{"compound": "GaN:Zn,Sn (12.5 and 12.5 cat%, respectively), layered hexagonal structure with the layers fixed flat", "system": "fully relaxed Ga36Zn6Sn6N48 supercell, one special quasi-random structure", "method": "HSE06 on r2SCAN+rVV10 geometries", "remark": "not checked against measurements", "energy referenced to the wurtzite polymorph [meV per formula unit]": 402.2}
{"compound": "ordered Ge0.25Si0.75", "space_group": "P-4m2", "system": "Rh incorporated on the Ge sublattice (Rh_Ge), ordered alloy", "method": "HSE", "remark": "this method missed its lab check on levels", "classical NMP barrier (e⁻ capture, initial charge state +1) [eV]": 0.19}
{"compound": "CoSi (cobalt monosilicide)", "space_group": "P2_13", "system": "B20 structure, relaxed shear on (001) along [110]", "method": "r²SCAN", "separation of the neighboring cobalt atoms pulled apart most when sheared to 17.5% strain [Å]": 3.046, "separation of the neighboring cobalt atoms pulled apart most when sheared to 21% strain [Å]": 3.125, "separation of the neighboring cobalt atoms pulled apart most when sheared to 24.5% strain [Å]": 3.245}
{"compound": "the reaction CH3OH* → CH3* + OH* on Ru(0001) precovered with 5.9 CO per nm²", "system": "1.02 nm² cell", "method": "RPBE//rev-vdW-DF2", "forward activation barrier from the adsorbed reactant [eV]": 1.96, "activation barrier for the back reaction starting from separately adsorbed products [eV]": 2.34, "apparent activation energy relative to the gas-phase reactant [eV]": 1.90, "change in transition-state energy from the clean surface, with both energies relative to the gas [eV]": 0.20}
{"compound": "amorphous oxide of Ga and Zn in the atomic ratio 1:1", "system": "O atom (bonded to 1 Ga and 2 Zn; 3.27 Å from the defect) at interstitial H (charge -1; as a hydroxyl; nearest metals Ga at 2.5 Å, Zn at 2.6 Å, Zn at 2.8 Å, Zn at 2.8 Å and Ga at 3.1 Å)", "method": "HSE06 on r2SCAN geometries", "remark": "such values missed their lab check; a learned potential made the glass; metals trap two of the electrons; includes a lasting rearrangement of the glass", "electric quadrupole coupling constant C_Q of the O-17 nucleus [MHz]": 4.55}
{"compound": "single Se atom on free-standing monolayer hexagonal BN with a one-ring nanopore of six missing atoms, rimmed by 6 atoms each with one H", "method": "RPBE-D3(0) on r2SCAN+rVV10 geometries", "remark": "barely checked against measurements; a lower state that displaces an atom of the sheet isn't counted", "atomic binding energy at the strongest binding site (free-atom reference, exothermic positive) [eV]": 0.65, "deepest-site energy with respect to the adsorbed atom on the undefected layer [eV]": -0.24}
{"compound": "diamond cubic silicon", "space_group": "Fd-3m", "system": "Co interstitial (Co_i), 1 × 10^20 defects per cm^3, each with charge +1 and 2 unpaired electrons, no phonon scattering by free carriers", "method": "PBEsol (partly with r2SCAN force constants) + T-matrix and Boltzmann transport", "remark": "the same calculation in r2SCAN missed its lab check on dopants that give free carriers; leaves out scattering by the defect's spin or reorientation; sensitive to a small gap between the defect's levels", "phononic thermal conductivity kph at 200 K [W/mK]": 109, "phononic thermal conductivity kph at 400 K [W/mK]": 55.5, "phononic thermal conductivity kph at 600 K [W/mK]": 37.8}
{"compound": "initial complex formed between TiI4 and GeH2 in the gas phase en route to the insertion product Ti(GeH2I)I3", "system": "calculated as a singlet", "method": "r2SCAN-D4//ωB97X-D3(BJ)", "remark": "not checked against measurements", "H_rel (298 K, separated reactants as zero) [kJ mol⁻¹]": -94.6}
{"compound": "SiC (silicon carbide)", "space_group": "P6_3mc", "system": "Si substituting for C at the C core of an intrinsic (vacancy-type) Frank partial, 4H polytype, b = 1/4[0001], ξ along ⟨11-20⟩, faulted (0001) plane, lowest-energy core among those searched, 12.3 Å line length per defect", "method": "HSE06 on r2SCAN geometries", "remark": "not checked against measurements", "thermodynamically stable defect charge state at the core, midgap Fermi level [e]": 0.00, "ground-state charge of the defect in bulk material away from the dislocation, EF at the middle of the band gap [e]": 0.00, "(+1/0) transition level above the bulk valence band maximum for the defect at the dislocation core [eV]": 1.13, "charge transition level ε(+1/0) in the bulk, relative to the VBM [eV]": 0.28}
{"compound": "monoclinic zirconia", "system": "La-Ga pair (La_Zr–Ga_Zr), charge -1, spin 1/2, about C1 symmetry, nucleus: Zr with 7 O at 2.07 to 2.22 Å, 2.18 Å from the atom with the most spin", "method": "HSE", "remark": "this charge is never the stable one", "quadrupolar coupling constant of ⁹¹Zr [MHz]": -19.9, "quadrupole asymmetry parameter": 0.70, "N↑ − N↓ in the atom's Voronoi cell [electrons]": -0.006, "spin-up minus spin-down s occupation in the atom's PAW sphere [electrons]": -0.001, "integrated d spin density inside the atomic PAW sphere [electrons]": -0.004}
{"compound": "tetragonal (P42/nmc) phase of Hf0.5Zr0.5O2 with cation-site La on 6.25% of cation sites and anion-site Cl on 3.12% of anion sites", "system": "fully relaxed Hf15Zr15La2O62Cl2 supercell, one special quasi-random structure", "method": "LDA", "remark": "not checked against measurements; the tetragonal cell is distorted, and is tetragonal only on average", "average high-frequency dielectric constant ε∞": 5.34}
{"compound": "Nb (niobium)", "space_group": "Im-3m", "system": "substitutional-interstitial Ti-O pair (Ti on the Nb site), 108 atoms in the defect-free supercell", "method": "RPBE on rescaled r2SCAN geometries", "remark": "not checked against measurements; only an order of magnitude, with no vibrational entropy", "log10 of the equilibrium association constant K = [XY]/([X][Y]) in dilute solution at 100 °C (pair and free-solute concentrations per host atom)": 6.8, "log10 of the equilibrium association constant K = [XY]/([X][Y]) in dilute solution at 400 °C (pair and free-solute concentrations per host atom)": 3.9}